Relaxed structures from a DFT study of the reaction O-SnBr3* + H2O → O-SnBr2(OH)* + HBr (co-reactant's ligand exchange; following O-H* + SnBr4 → O-SnBr3* + HBr; the grafted Sn is bonded to one O of the surface) on α-cristobalite SiO2(101) with 4.9 single silanols per nm²

They can include metastable forms, forms that only their symmetry keeps from distorting, and reference structures, such as a clean host or a free molecule. Many lattices were held, and may come from another functional. Learned potentials proposed many of the starting structures, and made any amorphous part.

A slab (2 Br, 16 H, 65 O, 32 Si and 1 Sn atoms), relaxed in r2SCAN+rVV10 with the first 40 atoms held:
116
Lattice="12.8567 0 0 -2.0524 12.6918 0 0 0 27.5" pbc="T T F"
H 7.08 2.814 6
H 3.353 5.987 6
H -0.375 9.16 6
H 8.755 12.333 6
H 1.73 0.184 6.474
H 10.859 3.357 6.474
H 7.132 6.53 6.474
H 3.405 9.703 6.474
O 5.86 1.102 7.332
O 2.133 4.275 7.332
O 11.262 7.448 7.332
O 7.535 10.621 7.332
Si 6.589 2.542 7.355
Si 2.862 5.715 7.355
Si -0.866 8.888 7.355
Si 8.264 12.061 7.355
Si 2.254 0.294 7.843
O 9.266 0.518 7.774
Si 11.383 3.467 7.843
O 5.539 3.691 7.774
Si 7.656 6.64 7.843
O 1.812 6.864 7.774
Si 3.929 9.813 7.843
O 10.942 10.037 7.774
O 0 2.816 7.898
O 9.129 5.989 7.898
O 5.402 9.162 7.898
O 1.675 12.335 7.898
Si 5.232 0.017 8.345
O 2.383 1.84 8.29
Si 1.505 3.19 8.345
O 11.512 5.013 8.29
Si 10.634 6.363 8.345
O 7.785 8.186 8.29
Si 6.907 9.536 8.345
O 4.058 11.358 8.29
O 7.806 2.577 8.414
O 4.078 5.75 8.414
O 0.351 8.923 8.414
O 9.48 12.096 8.414
Si 9.11 1.722 8.848
Si 1.65 8.067 8.849
O 10.409 2.679 8.863
Si 5.379 4.891 8.851
O 6.679 5.851 8.866
O 2.956 9.018 8.87
Si 10.774 11.237 8.851
O -0.772 12.184 8.869
O 5.26 0.614 9.85
O 1.542 3.831 9.823
O 10.687 7.017 9.816
O 6.897 10.166 9.834
O 8.947 1.146 10.343
O 5.195 4.3 10.344
O 1.441 7.491 10.346
O 10.515 10.663 10.339
O 0.197 2.061 11.217
O 9.234 5.32 11.18
Si 4.65 0.352 11.323
Si 0.908 3.515 11.269
Si 10.022 6.732 11.252
O 5.514 8.514 11.328
Si 6.296 9.938 11.314
O 1.817 11.619 11.303
O -0.168 4.664 11.635
O 8.996 7.92 11.608
O 3.618 1.549 11.676
O 5.294 11.133 11.715
Si 9.466 1.37 11.861
Si 5.712 4.491 11.868
Si 1.938 7.622 11.877
O -0.31 10.142 11.915
Si 11.073 10.797 11.851
O 10.931 0.731 12.083
O 7.191 3.883 12.079
O 3.425 7.024 12.057
O 9.611 2.939 12.226
O 5.825 6.059 12.246
Si 8.732 4.286 12.328
Si 1.187 10.556 12.346
O -1.627 12.344 12.295
Si 12.482 1.055 12.362
O 2.08 3.57 12.381
O 11.187 6.716 12.376
Si 4.956 7.41 12.369
O 2.034 9.168 12.363
O 7.504 9.945 12.386
O 5.802 0.375 12.453
O 8.406 0.648 12.821
Si 3.399 2.719 12.776
O 4.681 3.703 12.833
Si -0.376 5.821 12.75
O 0.926 6.78 12.813
Si 8.782 9.037 12.763
O 10.087 9.994 12.851
Si 5.126 12.292 12.855
O -0.163 1.766 13.815
O 8.928 4.999 13.784
O 1.247 11.205 13.83
O 5.041 7.991 13.898
H 0.728 1.701 14.187
O 3.027 2.097 14.234
H 9.817 4.93 14.16
O -0.735 5.143 14.188
H 5.928 8.17 14.244
O 8.415 8.305 14.169
H -0.388 4.257 14.35
H 8.701 7.388 14.271
O 5.103 11.745 14.356
H 3.606 1.432 14.62
H 4.547 11.01 14.686
H 3.844 8.998 14.861
O 3.596 9.78 15.397
Sn 1.712 10.276 15.489
Br 0.215 8.389 15.869
Br 1.589 12.056 17.148
